Simulation summary

r²SCAN+SOC run on orthorhombic InPd4Sb3 (No. 44) (remark: doubtful: it includes the strain energy of another functional's geometry) finished: formation energy from the elements = -0.5 eV per atom
r²SCAN run on orthorhombic CsMgAgS2 (No. 67), neutral S antisite on the Ag site (S(Ag)), supercell of 30 atoms finished: total spin moment m_s of the cell = 1 μ_B, highest spin magnetic moment among all atomic sites = 0.301 μ_B
GGA-PBEsol run on hexagonal VCrIr6 (No. 187) finished: density of states N(E) averaged over approximately E_F ± 0.4 eV = 0.637 states/eV per atom
HSE run on tetragonal Fe2Al (No. 141), (110) facet, 3.8 Å slab finished: density of states N(E) averaged over approximately E_F ± 0.2 eV = 0.280 states/eV per atom, highest spin magnetic moment among all atomic sites = 3.114 μ_B